First-principles data

BaAl2S4 [P4/nbm], (100) surface, 11.5 Å film by rev-vdW-DF2 (remark: doubtful: it includes the strain energy of another functional's geometry) -> specific surface energy 0.38 J/m²
2H-SnS2 [P-3m1], sheet, 2 layers by PBEsol+D3 -> ionisation energy 6.53 eV [experiment: SnS2 (P-3m1): ionisation energy = 6.44 eV (single crystal, 300 K, slight surface contamination, possible band bending, XPS)]
triclinic GaBAl6N4As4 [P1] by vdW-DF-cx -> computed band gap Eg 0.00 eV
hexagonal ZnAuTi4C2 [P-6m2], nitrogen incorporated on the carbon sublattice, on 1 of 8 sublattice sites by r²SCAN -> ΔE_sub -2.05 eV
Ba3InSe4Br [Fmmm], I substituting for Br, 1 in 4 by GGA-PBEsol -> ΔE_sub 0.72 eV
LaYBi [P4/nmm], (100) surface, 4.6 Å film by PET-MAD-S 1.6 (machine-learned potential) -> specific surface energy 0.93 J/m²
hexagonal PdTiSi [P-62m] by PET-MAD-S 1.6 (machine-learned potential) -> mean atomic volume 14.7 Å³ per atom
orthorhombic AlPt2(100) surface [Pnma], 8.1 Å thick by GGA-PBEsol -> density of states within about 0.2 eV of the Fermi energy 0.460 states/eV per atom
trigonal AlAg2Y3(10-10) surface [P-3m1], 4.4 Å thick by HSE (remark: doubtful: it includes the strain energy of another functional's geometry) -> specific surface energy 1.13 J/m²
rhombohedral Cu4CaP2 [R-3m], cobalt incorporated on the copper sublattice (6-fold site), on 1 of 16 sublattice sites by HSE -> ΔE_sub 1.17 eV
tetragonal Al8Ag [I4/mmm] by r2SCAN+SOC -> mean atomic volume 16.1 Å³ per atom
PdLa3, (100) film, film thickness ~7 Å by BEEF-vdW -> density of states within about 0.2 eV of the Fermi energy 1.369 states/eV per atom
orthorhombic NiSeO4 [Cmcm], tellurium incorporated on the selenium sublattice, on 1 of 6 sublattice sites by PBEsol+DMFT -> largest persistent d-electron local moment in the paramagnet 1.869 Bohr magnetons, max. instantaneous d moment 1.907 Bohr magnetons
Cs2AgPbCl6 [I4/m], neutral Ag-on-Pb antisite, 40-atom cell, from the pure elements by PET-MAD-S 1.6 (machine-learned potential) -> energy of formation 2.41 eV
monoclinic ScSeS(001) surface [C2/m], 15.1 Å thick by HSE -> electron affinity (EA) 4.03 eV
tetragonal AuRhMg2(110) surface [P4/mmm], 9.1 Å thick by HSE (remark: doubtful: it includes the strain energy of another functional's geometry) -> specific surface energy 1.25 J/m²
cubic AlPtLi2 [F-43m], neutral lithium antisite on the aluminum site, simulation box of 64 atoms by r2SCAN+SOC (remark: doubtful) -> density of states within about 0.4 eV of the Fermi energy 0.319 states/eV per atom
B3 MgSe, chromium incorporated on the magnesium sublattice, on 1 of 27 sublattice sites by GGA-PBEsol -> net spin magnetic moment per cell 4 Bohr magnetons, highest spin moment of any atom 3.470 Bohr magnetons
rhombohedral GaPd2La(11-20) surface [R-3m], 13.1 Å thick by rev-vdW-DF2 (remark: doubtful: it includes the strain energy of another functional's geometry) -> specific surface energy 1.27 J/m²
rhombohedral AlGa6PAs6 [R3m], neutral aluminum interstitial, vs. pure elements, 42 atoms/cell by GGA-PBEsol -> energy of formation 2.95 eV
K2Na2Ag2SbBi [Pm] by BEEF-vdW -> mean atomic volume 33.0 Å³ per atom
Ge2Mg2Se2STe [Cm] by r²SCAN -> me* 0.38 m0
orthorhombic MgTeMoO6 [P2_12_12], sheet, N = 2 layers by HISS+SOC -> electron affinity (EA) 4.62 eV
orthorhombic Sc2SbSe(001) surface [Pmmn], 6.9 Å thick by PET-MAD-S 1.6 (machine-learned potential) -> specific surface energy 1.08 J/m²
tetragonal IrBaGe(100) surface [P4/nmm], 8.4 Å thick by MACE-MPA-0 (machine-learned potential) -> specific surface energy 0.62 J/m²
monoclinic CoMg4 [C2/c] by HSE (remark: doubtful: it includes the strain energy of another functional's geometry) -> enthalpy of formation 0.06 eV atom⁻¹
trigonal Pt2TaSSe5 [P3m1], neutral selenium vacancy (site 5 of 5), vs. pure elements, 36 atoms/cell by rVV10 -> energy of formation 1.59 eV
L12 SnPt3(111) surface [Pm-3m], 6.9 Å thick by HSE -> computed band gap Eg 0.00 eV
tetragonal GaPt2Ti2Sb(110) surface [I-42d], 8.6 Å thick by r²SCAN -> specific surface energy 1.80 J/m²
trigonal Sn4CuAu2Co [P3m1], neutral gold vacancy (next to 1 Au, 1 Cu and 6 Sn), simulation box of 32 atoms by rMS-RPBEl -> density of states within about 0.4 eV of the Fermi energy 0.502 states/eV per atom
tetragonal Zn4Cu4Hf(100) surface [I4/mmm], 8.4 Å thick by rev-vdW-DF2 -> work function φ 4.84 eV
tetragonal Pd2Y3(100) surface [P4/mbm], 15.4 Å thick by optB88-vdW (remark: doubtful: it includes the strain energy of another functional's geometry) -> specific surface energy 1.34 J/m²